Calculations on P63/mmc Ti3Al(0001) on P-4m2 InGaP2(100) [zincblende (110)] with r²SCAN+rVV10 with HSE06 band edges (remark: this method failed a lab check: a barrier's change between two metals on one substrate) yield an electron barrier height of 0.647 eV and a hole barrier height of 1.13 eV.

Calculations on ZrTe2(0001) on Zn2SnO4(011) [spinel (111)], lattice match 2 with r²SCAN+rVV10 with HSE06 band edges (remark: this method failed a lab check: a barrier's change between two metals on one substrate) yield an electron barrier height of 0.129 eV and a hole barrier height of 2.69 eV.

With r²SCAN+rVV10 with HSE06 band edges, we obtain for TiC(100) on Ba3As14(001) (remark: this method failed a lab check: a barrier's change between two metals on one substrate) an electron barrier height of 0.514 eV and a hole barrier height of 1.24 eV.

With r²SCAN+rVV10 with HSE06 band edges, we obtain for Ru(0001) on a β-gallia-structured Ga2O3(100) substrate an electron barrier height of 0.613 eV.

Calculations on Ta2C(01-11) on cubic La2O3(110) with r²SCAN+rVV10 with HSE06 band edges (remark: this method failed a lab check: a barrier's change between two metals on one substrate) yield an electron barrier height of 1.07 eV and a hole barrier height of 3.84 eV.

With r²SCAN+rVV10 with HSE06 band edges, we obtain for Pt(111) on Na2S(111) (remark: this method failed a lab check: a barrier's change between two metals on one substrate) an electron barrier height of 0.936 eV and a hole barrier height of 2.65 eV.

With r²SCAN+rVV10 with HSE06 band edges, we obtain for TiN(100) on PtP2(100) (remark: this method failed a lab check: a barrier's change between two metals on one substrate) an electron barrier height of 1.50 eV and a hole barrier height of 0.260 eV.

With r²SCAN with HSE06 band edges, we obtain for ZrN on BeTe(110) (remark: this method failed a lab check: a barrier's change between two contacts on one III–V crystal; this method failed a lab check: a barrier's change between two nitrides or other such compounds on Si or Ge) an electron barrier height of 1.46 eV and a hole barrier height of 0.951 eV.

Calculations on Li(110) on BaAu2P4(011) with r²SCAN+rVV10 with HSE06 band edges (remark: this method failed a lab check: a barrier's change between two metals on one substrate) yield an electron barrier height of 0.0279 eV and a hole barrier height of 0.739 eV.

Calculations on Ni3P(110) on BaF2(111), lattice match 2 with r²SCAN+rVV10 with HSE06 band edges (remark: this method failed a lab check: a barrier's change between two metals on one substrate) yield an electron barrier height of 3.55 eV and a hole barrier height of 5.29 eV.

Calculations on the Co2Si/Si(111) contact with r²SCAN with HSE06 band edges yield an electron barrier height of 0.644 eV and a hole barrier height of 0.475 eV.

Calculations on Ag3Sn(001) on BeSiN2(100) with r²SCAN+rVV10 with HSE06 band edges (remark: this method failed a lab check: a barrier's change between two metals on one substrate) yield an electron barrier height of 3.53 eV and a hole barrier height of 2.97 eV.

With r²SCAN+rVV10 with HSE06 band edges, we obtain for WB2(10-12) on MgTe(10-10) (remark: this method failed a lab check: a barrier's change between two metals on one substrate) an electron barrier height of 1.83 eV and a hole barrier height of 1.28 eV.

Calculations on Rh(100) on Ba2SnO4(001) with r²SCAN+rVV10 with HSE06 band edges (remark: this method failed a lab check: a barrier's change between two metals on one substrate) yield an electron barrier height of 1.79 eV and a hole barrier height of 2.63 eV.

Calculations on monolayer MoSe2 contacted by Ti(10-11) with r²SCAN+rVV10 with HSE06 band edges (remark: the sheet didn't stay whole; this method failed a lab check: a barrier's change between two contacts, against spectra) yield an electron barrier height of 0.943 eV and a hole barrier height of 0.863 eV.

Calculations on Al(100) on NbO2(101), lattice match 2 with r²SCAN+rVV10 with HSE06 band edges (remark: this method failed a lab check: a barrier's change between two metals on one substrate) yield an electron barrier height of 0.428 eV and a hole barrier height of 1.09 eV.